Calculated properties

compound & space group & case & method & remark & ΔE_sub [eV] \\
\hline
Rh3AuZn4 & Pmmm, #47 & Ni substituting for Au, 1 in 4 & PBEsol & - & 0.18 \\
HfZrNb2Si2 & I4mm, #107 & Ge substituting for Si (next to 4 Hf, 4 Nb and 1 Zr), 1 in 10 & r²SCAN & - & 0.12 \\
barium nickelate & P6_3mc, #186 & Zn substituting for Ni, 1 in 6 & PBEsol & - & 1.65 \\
BaPd3Ge & Imma, #74 & Si substituting for Ge, 1 in 6 & r2SCAN+rVV10 & - & -0.29 \\
lanthanum fluorosulfide & P-6m2, #187 & O substituting for F, 1 in 18 & HSE06 & doubtful: it includes the strain energy of another functional's geometry & 3.46 \\
chalcopyrite-type CuPN2 & - & Nb substituting for Cu, 1 in 10 & AM05 & doubtful: it includes the strain energy of another functional's geometry & 3.37 \\
Ba2NbIrO6 & Fm-3m & Y substituting for Ba, 1 in 6 & PBEsol & - & 1.20 \\
BSi2P & I-42d, #122 & Sb substituting for P, 1 in 16 & PET-MAD-S 1.6 (machine-learned potential) & - & 1.93 \\
delta-tungsten mononitride & P-6m2, #187 & Se substituting for N, 1 in 18 & HSE06 & doubtful: the cells may differ in a second way, such as a distortion that only some of them made, so their differences needn't come from the stated change & 3.93 \\
In6NP2As3 & P1, #1 & Sn substituting for As (site 1 of 3), 1 in 12 & BEEF-vdW & doubtful: it includes the strain energy of another functional's geometry & 1.63 \\
Ta7Se12 & C2/m & P substituting for Se (site 2 of 4), 1 in 24 & HSE06+D3(BJ) & - & 0.54 \\
Cs2Mo3As3 & P-6m2 & Si substituting for As (site 2 of 2), 1 in 12 & BEEF-vdW & doubtful: it includes the strain energy of another functional's geometry & 1.28 \\
Hf4CoBi2 & C2/c, #15 & Ru substituting for Co, 1 in 4 & PBEsol & - & -0.08 \\
magnesium acetylide & P4_2/mnm, #136 & Au substituting for Mg, 1 in 16 & PET-OMat-S (machine-learned potential) & - & 3.03 \\
ScInAl2N4 & C2/m, #12 & Cd substituting for Al, 1 in 8 & MACE-MPA-0 (machine-learned potential) & - & 4.14 \\
In6GaAs7 & P1, #1 & Ge substituting for As (site 3 of 4), 1 in 14 & N12 & - & 1.31 \\
Ti5TaIr2 & P-4m2, #115 & Ru substituting for Ir, 1 in 8 & r²SCAN & - & 1.32 \\
InAlS2 & C2/m & N substituting for S (2-fold site), 1 in 16 & PET-OMat-S (machine-learned potential) & - & 1.47 \\
Ga2AsSb & Pmn2_1, #31 & Ge substituting for Ga (site 3 of 4), 1 in 16 & PBEsol & doubtful & 1.01 \\
NbFeNi2 & I4/mmm, #139 & Ta substituting for Nb, 1 in 9 & PBEsol & - & -0.20 \\
L12 Pt3Sn & - & Lu substituting for Sn, 1 in 8 & HSE06 & - & -2.56 \\
Ru3Co5Si8 & R3, #146 & Ir substituting for Co (next to 7 Si), 1 in 10 & PBEsol & - & 0.08 \\
Zr6NO & P-31c, #163 & F substituting for O, 1 in 4 & PBEsol & - & 1.94 \\
2H-silver & - & Fe at a substitutional site, 1 in 36 & r²SCAN & doubtful & 1.32 \\
CsNaSb & I4/mmm & Si substituting for Sb, 1 in 10 & r²SCAN & - & 2.21 \\
HfZrSbAs & P6_3mc, #186 & Nb substituting for Zr, 1 in 8 & LDA & doubtful: it includes the strain energy of another functional's geometry & 1.47 \\
tetragonal scheelite bismuth vanadate & I4_1/a, #88 & Ag substituting for vanadium, 1 in 4 & LDA & doubtful: it includes the strain energy of another functional's geometry & 11.58 \\
chalcopyrite zinc germanium arsenide & - & Cl substituting for As, 1 in 16 & LDA & doubtful: it includes the strain energy of another functional's geometry & 0.19 \\
Ti5V2C3 & R-3m, #166 & B substituting for C (site 1 of 2), 1 in 12 & BEEF-vdW & doubtful: it includes the strain energy of another functional's geometry & 1.30 \\
wurtzite-stannite Cu2ZnGeS4 & Pmn21 & Cd substituting for Cu, 1 in 8 & LDA & doubtful: it includes the strain energy of another functional's geometry & 1.03 \\
CoC4N6 & Pnnm & Al substituting for Co, 1 in 4 & r²SCAN & doubtful: it includes the strain energy of another functional's geometry & -2.64 \\
NbWMo6 & P4/mmm & Mn substituting for W, 1 in 4 & MACE-MPA-0 (machine-learned potential) & - & 0.43 \\